Simulation summary

monoclinic indium gallium zinc oxide in P2/m, S atom occupying an O lattice site, Ga and Zn ordered in rows, charge +3, spin 1/2, on the O site with 3 In and 1 Zn at a mean 2.12 Å, about C1 symmetry, nucleus: In with 6 O at 2.13 to 2.23 Å, 3.42 Å from the atom with the most spin; DD-PBE0 on HSE06 geometries (remark: this charge is never the stable one); C_Q(¹¹⁵In) 165 MHz; spin-up minus spin-down electron count in the atom's Voronoi cell -0.003 electrons
bare NiO(100), ligand transfer O* + Hhfac → O-H* + hfac*, which hands hfac to a top Ni atom (originally bonded to 5 O), 1.38 nm² cell; rev-vdW-DF2//r2SCAN+rVV10 (remark: not checked against measurements); adsorption energy of the reactant in the initial state, negative when bound -0.84 eV; ΔE from the separated reactants to the product -1.31 eV